Simulation summary

We ran r2SCAN+rVV10 on monoclinic NaTl$_3$Np$_2$Te$_6$ (C2/m) and found that its electron effective mass m* is 7.40 m_e.

When Li4FeSnO6 (C2) is calculated with r2SCAN+U, the electron effective mass m* is 4.30 m_e.

We ran r²SCAN on monoclinic Ag$_2$CoV$_2$S$_6$ (C2/m) and found that its electron effective mass m* is 7.30 m_e.

We ran r²SCAN on Cs2Sr2(CO3)3 (I213) and found that its electron effective mass m* is 1.50 m_e.

We ran r2SCAN+rVV10 on AgPb2PaS5 (Cmc21) and found that its electron effective mass m* is 8.20 m_e.

We ran r2SCAN+rVV10 on trigonal CsPbYI$_6$ (P312) and found that its electron effective mass m* is 4.60 m_e.

We ran r²SCAN on orthorhombic Sr$_4$CrN$_4$ (Pnma) and found that its electron effective mass m* is 3.60 m_e.

When tetragonal CaAl$_2$SiO$_4$(OH)$_4$ (I4$_1$/a) is calculated with r²SCAN, the electron effective mass m* is 0.50 m_e.

When monoclinic KLuGeS$_4$ (P2$_1$) is calculated with r2SCAN+rVV10, the electron effective mass m* is 1.20 m_e.

When TlWSbO6 (Ima2) is calculated with r²SCAN, the electron effective mass m* is 2.30 m_e.

When Cs2Li3I5 (C2/m) is calculated with r2SCAN+rVV10, the electron effective mass m* is 0.45 m_e.

When triclinic Ag$_6$MgMo$_{10}$O$_{33}$ (P1) is calculated with r2SCAN+U, the electron effective mass m* is 19.00 m_e.

When cubic LiY$_5$Se$_8$ (F$\bar{4}$3m) is calculated with r2SCAN+rVV10, the electron effective mass m* is 0.54 m_e.

We ran r²SCAN on cubic TiMnIrSi (F$\bar{4}$3m) and found that its electron effective mass m* is 0.49 m_e.

We ran r²SCAN on triclinic Sr$_6$Ta$_2$O$_{11}$ (P1) and found that its electron effective mass m* is 0.73 m_e.

When Ba2PrUO6 (I4/m) is calculated with r2SCAN+U, the electron effective mass m* is 2.30 m_e.

We ran r2SCAN+U on cubic Mn$_7$FeO$_{10}$Cl$_3$ (Fm$\bar{3}$m) and found that its electron effective mass m* is 1.10 m_e.

When monoclinic Co$_3$S$_4$ (C2/m) is calculated with r²SCAN, the electron effective mass m* is 1.40 m_e.

When monoclinic CuAu$_2$F$_8$ (P2$_1$/c) is calculated with r²SCAN, the electron effective mass m* is 10.00 m_e.

When MgZn2Mn3O8 (P1) is calculated with r2SCAN+U, the electron effective mass m* is 3.40 m_e.

We ran r2SCAN+rVV10 on BaPb2(BO3)2 (P-3) and found that its electron effective mass m* is 1.10 m_e.

We ran r2SCAN+rVV10 on tetragonal ordered Hg$_{0.5}$Zn$_{0.5}$Se (I$\bar{4}$2d) and found that its electron effective mass m* is 0.06 m_e.

When trigonal CsLiVCl$_6$ (P312) is calculated with r2SCAN+U+rVV10, the electron effective mass m* is 18.00 m_e.

We ran r2SCAN+U on Rb2NaWF6 (Fm-3m) and found that its electron effective mass m* is 0.51 m_e.

We ran r²SCAN on orthorhombic Y$_2$Cr$_3$O$_{12}$ (Fddd) and found that its electron effective mass m* is 1.40 m_e.

We ran r²SCAN on orthorhombic NaPuO$_3$ (Pnma) and found that its electron effective mass m* is 2.60 m_e.

We ran r2SCAN+U on monoclinic SrNi(PO$_4$)$_2$ (C2/m) and found that its electron effective mass m* is 2.50 m_e.

When C4H8AgN3S (P2_1/m, No. 11) is calculated with r2SCAN+rVV10, the electron effective mass m* is 5.10 m_e.

When Ba2In2Si3O10S (Pca21) is calculated with r²SCAN, the electron effective mass m* is 0.46 m_e.

We ran r2SCAN+rVV10 on BaGa2Cl8 (P2/c) and found that its electron effective mass m* is 0.66 m_e.

When monoclinic HgMoO$_4$ (C2/c) is calculated with r²SCAN, the electron effective mass m* is 0.86 m_e.

When NaGaCr2O8 (C2/m) is calculated with r²SCAN, the electron effective mass m* is 2.90 m_e.